DFT results

Task: estimate the DFT-r2SCAN result for oxygen on the nitrogen site (O_N) (site 1 of 3) in ZrNb3CN3 (P3m1, #156) (1 in 12).
Answer: density of states within about 0.4 eV of the Fermi energy 0.357 states/eV per atom

Task: estimate the DFT-PBEsol result for ZrW2O8 (C2/c, #15).
Answer: median optical excitation energy 6.308 eV

Task: estimate the r²SCAN+rVV10 result for neutral interstitial fluorine (F_i) in CrAuF6 (R-3, #148) (32-atom cell, from the pure elements) (remark: doubtful: the cell isn't fully relaxed).
Answer: formation energy 0.09 eV

Q: What does MVS give for rhombohedral LaCuO3?
A: The density of states within about 0.4 eV of the Fermi energy is 0.250 states/eV per atom.